Calculated properties

At the DD-PBE0 on HSE06 geometries level, F substituting for O complexed with a vacancy on the O sublattice in hexagonal La₂O₃ (charge -1, spin 1, on the O site with 6 La at a mean 2.73 Å and the O site with 4 La at a mean 2.39 Å, about Cs symmetry, nucleus: La with 5 O at 2.31 to 2.84 Å and 1 F at 2.95 Å, 3.81 Å from the atom with the most spin, mean of 2 alike) (remark: hardly checked against measurements for such a metal; the orbital term is left out, and may be large; the isotropic part lacks core polarization) shows a ¹³⁹La isotropic hyperfine coupling constant of 17.0 MHz and a b(¹³⁹La) (A∥ = a_iso + 2b) of -7.80 MHz.

According to DD-r2SCAN, Y substituting for Hf complexed with a vacancy on the O sublattice in m-HfO₂ (3-fold Hf-coordinated O site, mean distance 2.08 Å, total magnetic moment 1 μB for q = 0 and 0 μB for q = -1) has an acceptor ionization energy (0/-) of 5.05 eV and an acceptor level (0/-) below Ec of 1.53 eV.

According to r²SCAN, an O atom (bonded to 3 Ga at 1.83 to 1.88 Å) in a-Ga-Zn-O (cation ratio Ga:Zn = 1:2) (quenched, defect-free, sample ID 3) (remark: such values missed their lab check; a learned potential made the glass) has a ¹⁷O C_Q of 5.23 MHz and an asymmetry parameter of the nuclear quadrupole interaction of 0.34.

According to rev-vdW-DF2, an ordered monolayer of the phosphonic acid C6H7O3P (R-PO(OH)2 → RPO3H* + H*, R = phenyl, H* on a surface anion) on bare monoclinic ZrO₂(001) substrate (packing density 2.48 molecules/nm², 2 per supercell) (remark: not checked against measurements; the surface may rebuild to a lower form; protons moved, so the layer isn't quite the equation's product; includes a rearrangement of the surface) has a per-molecule reaction energy ΔEr (from the uncoated surface and gaseous reactant, ΔEr < 0 favorable) of -3.82 eV and an area-normalized reaction energy with respect to the uncoated substrate and the vapor (negative values favorable) of -9.5 eV/nm².

According to r²SCAN, Si substituting for Y in cubic Y₂O₃ (6-fold O-coordinated Y site, mean distance 2.28 Å, total magnetic moment 0 μB for q = -1 and 1 μB for q = -2, metastable configuration for q = -1) (remark: it has rearranged away from the named sites; such values missed their lab check) has a relaxation energy in charge state -1, from the equilibrium geometry of charge state -2 of 0.99 eV, a SHR in charge state -1, from the geometry of charge state -2 of 26, a 1D effective phonon energy ħΩ, charge -1, -1/-2 CCD of 32 meV, a relaxation energy in charge state -2, from the equilibrium geometry of charge state -1 of 0.98 eV, a SHR in charge state -2, from the geometry of charge state -1 of 25 and a 1D effective phonon energy ħΩ, charge -2, -1/-2 CCD of 32 meV.

According to HSE06 on r2SCAN geometries, an O atom (bonded to 1 In and 3 Zn; to 1 In and 4 Zn without the defect; 3.60 Å from the defect) at interstitial H (charge -1; as a hydroxyl; nearest metals Zn at 2.4 Å, Zn at 2.5 Å, Zn at 2.5 Å, Zn at 2.5 Å and In at 3.1 Å) in a-In-Zn-O (cation ratio In:Zn = 1:2) (remark: such values missed their lab check; a learned potential made the glass; it may ionize in a larger cell; metals trap two of the electrons, and in HSE06 such forms are almost never as stable as charge +1; includes a lasting rearrangement of the glass) has a ¹⁷O C_Q of -2.28 MHz.

According to B3LYP-D4/C-PCM, the third intermediate in the aqueous cleavage of the Ge-Ge bond of Ge(OH)-Ge at a corner of a ten-atom cage cut from germanium and capped with H, as on a (111) face (a cluster model of germanium) by water (3 further explicit waters, in pure water, associative path; at this point: with the bond broken and a new group on the center) has a Ge–Ge(leaving group) distance of 4.176 Å.

At the LAK on r2SCAN geometries level, an O atom (bonded to 1 In, 2 Ga and 1 Zn; 2.71 Å from the defect) at an O vacancy holding one H (charge -1; as H on metal; the missing O was bonded to 1 In and 2 Ga; nearest metals Ga at 1.7 Å, In at 1.8 Å, Ga at 2.1 Å, Ga at 3.0 Å and Ga at 3.5 Å) in a-InGaZnO (In:Ga:Zn = 2:3:1) (remark: such values missed their lab check; a learned potential made the glass; the structure isn't a minimum in HSE06; metals trap two of the electrons, and in HSE06 such forms are almost never as stable as charge +1; includes a lasting rearrangement of the glass) shows a ¹⁷O C_Q of 2.73 MHz.

According to GGA-PBEsol, chlorine atoms randomly occupying aluminum lattice sites in Al₃Sc in Pm3̄m (8% of Al sites, equivalent to 5.8 per 100 total lattice sites) (remark: many defects may have changed form on relaxing) has a typical Cl–Cl NN distance of 3.54 Å, a typical nearest-neighbor distance from Cl to Sc of 2.63 Å, a typical nearest-neighbor distance from Cl to Al of 2.60 Å, a typical Sc–Sc NN distance of 4.05 Å, a typical nearest-neighbor distance from Sc to Al of 2.85 Å and a typical Al–Al NN distance of 2.80 Å.

According to harmonic transition-state theory on r2SCAN+rVV10//rev-vdW-DF2, HCHO(ads) → HCO(ads) + H(ads) on Ru(0001) at a CH₂CHCH₂ precoverage of 2.9 nm⁻² (A = 1.02 nm²) (remark: the same calculation in rev-vdW-DF2 missed its lab check on clean surfaces' barriers) has a log10 kf(200 °C) in s⁻¹ of 12.3, a log10 kf(300 °C) in s⁻¹ of 12.4 and a log10 kf(400 °C) in s⁻¹ of 12.6.

At the r²SCAN level, a Ru interstitial defect in ordered In₀.₂₅Al₀.₇₅As in P4̄3m (atomically ordered alloy) shows a nearest-neighbour Ru–Al distance, charge state +2 of 2.57 Å, a nearest-neighbour Ru–Al distance, charge state +1 of 2.55 Å, a nearest-neighbour Ru–Al distance, charge state 0 of 2.51 Å and a nearest-neighbour Ru–Al distance, charge state -2 of 2.45 Å.

At the r²SCAN level, GaAlAs2 (P-4m2) with Zn on 12.5% of the Ga sites (1.4×10²¹ cm⁻³) (ordered alloy, periodic array of neutral dopants, at the undoped r2SCAN lattice, no spin-orbit coupling) (remark: not checked against measurements) shows a distance of EF below the VB edge (undoped host, equal number of holes, jellium countercharge) of 0.285 eV.

According to r²SCAN, an O atom (bonded to 1 In and 3 Zn; 3.33 Å from the defect) at an O vacancy with one H 3.3 Å away (charge -1; as H on metal; the missing O was bonded to 2 In and 2 Zn; the metals nearest to the vacant site are In at 1.6 Å, Zn at 1.8 Å, Zn at 2.0 Å, Zn at 2.3 Å and Zn at 3.6 Å) in a-InGaZnO (In:Ga:Zn = 5:1:6) (remark: such values missed their lab check; a learned potential made the glass; it may ionize in a larger cell; metals trap two of the electrons, and in HSE06 such forms are almost never as stable as charge +1) has a ¹⁷O C_Q of -2.59 MHz and an asymmetry parameter of the nuclear quadrupole interaction of 0.26.

According to PBEsol on r2SCAN+rVV10 geometries, a free-standing TiO₂(110) thin film (rutile, P42/mnm, 6 cation layers) (2×1, bare, 2 Nd for Ti and 1 O vacancy per cell (38 Å²), dopants in the cation layer just beneath the outermost one) (remark: the same calculation in r2SCAN+rVV10 missed its lab check) has a segregation energy from the film center, negative if favorable of -0.018 eV per Nd.

According to r²SCAN, an O atom (bonded to 4 In; 3.60 Å from the defect) at an O vacancy with one H 2.6 Å away (charge -1; as H on metal; the missing O was bonded to 2 In and 1 Zn; the metals nearest to the vacant site are In at 1.5 Å, In at 1.9 Å, Zn at 3.3 Å, Zn at 3.4 Å and Zn at 3.5 Å) in amorphous InGaZnO4 of low density (5.53 g/cm³) (remark: such values missed their lab check; a learned potential made the glass; the structure isn't a minimum in HSE06; metals trap two of the electrons, and in HSE06 such forms are almost never as stable as charge +1) has a ¹⁷O C_Q of 2.22 MHz and an asymmetry parameter of the nuclear quadrupole interaction of 0.44.

According to RPBE, Sn diffusion along the coincidence interface of Rh(111) with O-terminated α-quartz SiO₂(0001) (13:4 coincidence cell, rotation angle 13.9°, SiO₂ strained by -1.5% and -1.5%) (remark: the same calculation in r2SCAN missed its lab check; an idealized interface; metastable, as the host can rebuild around the defect; may depend on the cell's width) has an Em of the Sn interstitial/interstitialcy along [1̄01] of 2.80 eV and an Em of the Sn interstitial/interstitialcy along [12̄1] of 2.80 eV.

At the ωB97M-V/SMD//B3LYP-D4 level, the aqueous oxidation of the Si-Ge bond of SiH2(OH)-GeH3 (a cluster model of SiGe) by peracetic acid with HF (3 further explicit waters, etchant at 1 mol/L, its parts already together, multistep oxidation) (remark: this method missed its lab check) shows an Eel(reactant complex) − Eel(separated reactants) of -31.2 kJ mol⁻¹, a ΔE_elec of TS1 (Si–F formation, 5 H transfers) vs. separated reactants of 18.0 kJ mol⁻¹, an electronic energy of formation of the first intermediate (adduct) from the isolated reactants of -51.4 kJ mol⁻¹, an electronic energy of the second transition state relative to the separated reactants, Si-O forms and H transfer of 9.6 kJ mol⁻¹, an electronic energy of the addition intermediate Int2 relative to the separated-reactant asymptote of 2.6 kJ mol⁻¹ and an electronic energy of the third transition state relative to the separated reactants (Ge-O forms, Si-Ge breaks and O-O breaks) of 20.5 kJ/mol.

At the HSE06 on r2SCAN geometries level, an O atom (bonded to 1 In and 2 Ga; 3.07 Å from the defect) (the higher in coupling of 2 such) at interstitial H (charge -1; as H on metal; nearest metals Ga at 1.5 Å, In at 2.3 Å, Ga at 3.2 Å, In at 3.3 Å and Ga at 3.3 Å) in a-In-Ga-O (cation ratio In:Ga = 1:1) (remark: such values missed their lab check; a learned potential made the glass; usually not the lowest form at this charge) shows a ¹⁷O C_Q of 5.33 MHz.

According to HSE, an interfacial N dangling bond backed by two Si and one Ga, with H added, in Si₃N₄ on the polar faces of Al₀.₂₅Ga₀.₇₅N (d = 1.4 Å into a-Si₃N₄ from the metal-polar (0001) Al₀.₂₅Ga₀.₇₅N interface (#1)) (remark: one site in one model; the defect moves or rebonds away from this site) has a total spin magnetic moment (q = +2) of 0.00 Bohr magnetons.

According to r²SCAN, Si diffusing by the vacancy mechanism in MoP in P6̄m2 (Mo-site substitutional–vacancy pair, vacancy also on the Mo site) (remark: a structure wasn't relaxed in its final electronic state) has a Bader charge on Si in the most stable configuration of 1.43 e, a magnetic moment of Si in the lowest-energy state of 0 Bohr magnetons, a defect relaxation volume in the ground state of 2.8 Å³, a shortest Si-P distance in the lowest-energy state of 2.18 Å and a shortest Si-Mo distance in the lowest-energy state of 2.37 Å.

According to CCSD(T)//ωB97X-D3(BJ), the gas-phase ion-pair formation e⁻ + BF₃(py) → BF₂(py)⁺ + F⁻ + e⁻ (py: pyridine) (remark: not checked against measurements) has a reaction threshold energy from thermochemistry at 0 K of 8.46 eV.

At the r²SCAN level, Hg substituting for Ti in rutile TiO₂ (net magnetization 1 μB (q = -1), 0 μB (q = -2)) (remark: one charge is never the lowest (negative U); depends on the cell's size; the host also self-traps holes; from an extrapolated curve; such barriers missed their lab check, and real ones can be far lower) shows a ΔEb for h⁺ capture (Marcus), initial charge state -2 of 0.07 eV.

According to LAK on r2SCAN geometries, an H atom (neighbours Zn at 1.58 Å (which has 3 O), Zn at 1.81 Å (4 O), Zn at 2.16 Å (4 O); nearest O at 2.40 and 2.67 Å) at interstitial H (charge -1; as H on metal; nearest metals Zn at 1.6 Å, Zn at 1.8 Å, Zn at 2.2 Å, Zn at 3.3 Å and Zn at 3.3 Å) in a-In-Zn-O (cation ratio In:Zn = 1:5) (remark: such values missed their lab check, which had only other elements; a learned potential made the glass; usually not the lowest form at this charge; includes a lasting rearrangement of the glass) has an electric quadrupole coupling constant C_Q of the ²H nucleus of 0.060 MHz and an asymmetry parameter of the nuclear quadrupole interaction of 0.58.

At the GGA-PBEsol level, the band of the symmetric N-H stretch of weakly hydrogen-bonded NH2 bonded to Hf and Si (the lower in wavenumber of 2 such; one mode per cell) at the reacting site after the step N-HfCl2(NH2)* + NH3 → N-HfCl(NH2)2* + HCl (earlier: HfCl4 binds at N-H and loses Cl as HCl, then NH3 replaces the grafted group's Cl with NH2, releasing HCl) on β-Si₃N₄(0001) surface terminated with 6.0 NH₂ and 6.0 NH per nm² (simulation cell of 1.5 nm²) (remark: not checked against measurements; the product may have lower forms) shows an IR intensity per cell from the dynamic dipole normal to the surface of 32 km/mol.